Computed values

DFT (r2SCAN) gives NiSn in Pm-3m a density of electronic states g(E) within roughly 0.2 eV on either side of the Fermi level of 0.518 states/eV per atom and an average vF of 6.184 10⁵ m/s.
SOGGA predicts that InYTe₂ in No. 166 has a second-order elastic constant C44 of 36.60 GPa, a Poisson's ratio from the Hill-averaged bulk and shear moduli of 0.215, a longitudinal wave velocity of the polycrystalline aggregate of 3.245 km s⁻¹, a shear sound speed (polycrystalline) of 1.956 km s⁻¹ and an elastic Debye temperature θD of 204.4 K.
OFR2 predicts that Ca2LaTaO6 in R-3 (at 10 GPa) has a calculated direct band gap of 4.056 eV.
DFT (PBEsol) gives Ba2RhPd in R3m (+2.25% uniaxial strain along [1-100], other dimensions held) a minimum optical phonon frequency ω_min at the Γ point (imaginary modes negative) of 48.88 cm⁻¹.
DFT (PBEsol) gives Sc2InN3 in P-3m1 a calculated VBM–CBM gap of 0.97 eV.
MACE-MPA-0 (machine-learned potential) gives Cd₃MgS₂Se₂ in No. 160 a bulk modulus of 64 GPa.
MACE-MPA-0 (machine-learned potential) predicts that Al₃InN₂As₂ in No. 8 (remark: doubtful: it relaxed to a cell whose proportions differ from the given one's by over 8%) has a modulus of rigidity (Hill average) of 20.47 GPa, a polycrystalline Young's modulus (Hill) of 57.53 GPa, a Poisson's ratio from the Hill-averaged bulk and shear moduli of 0.405, a theoretical Vickers hardness (Hv, empirical model) of 3.091 GPa, a longitudinal wave velocity of the polycrystalline aggregate of 5.280 km s⁻¹ and a shear sound speed (polycrystalline) of 2.107 km s⁻¹.
r2SCAN+rVV10 predicts that Al₃NiRu₂ in No. 123 has a density of electronic states g(E) within roughly 0.2 eV on either side of the Fermi level of 0.529 states/eV per atom.
DFT (PBEsol) gives AgPdRhTa in No. 47 a density of electronic states g(E) within roughly 0.2 eV on either side of the Fermi level of 1.085 states/eV per atom, an average vF of 2.737 10⁵ m/s, a modulus of rigidity (Hill average) of 63.60 GPa, a polycrystalline Young's modulus (Hill) of 174.2 GPa, a Poisson's ratio from the Hill-averaged bulk and shear moduli of 0.369 and a longitudinal wave velocity of the polycrystalline aggregate of 4.757 km s⁻¹.
LDA+SOC predicts that Ni2AuIn in P4/mmm has a calculated VBM–CBM gap of 0.00 eV.
DFT (LDA) predicts that HfAu6Ga in P4/mmm (remark: doubtful: it includes the strain energy of another functional's geometry) has a formation enthalpy of -0.20 eV per atom.
hybrid DFT (HSE06) predicts that Ga₂Ni₂ScCa in No. 164 has an average volume per atom of 18.1 Å^3/atom.